{"compound": "low-density amorphous InGaZnO4 (4.75 g/cm³)", "system": "In atom (neighbours O at 2.11, 2.11, 2.15, 2.16 and 2.24 Å; nearest metal Zn at 2.92 Å; 2.5 Å from the defect) at interstitial H (charge 0; as H on metal; nearest metals In at 2.3 Å, In at 2.5 Å, In at 2.6 Å, Ga at 2.7 Å and In at 2.8 Å)", "method": "r2SCAN meta-GGA", "remark": "a learned potential made the glass; the structure isn't a minimum in HSE06; this form is never the stable one in HSE06", "s-projected atomic spin population (PAW sphere) [electrons]": -0.005, "p spin population ρ_p inside the atom's PAW sphere [electrons]": -0.005, "d spin density integrated over the atom's PAW sphere [electrons]": 0.002}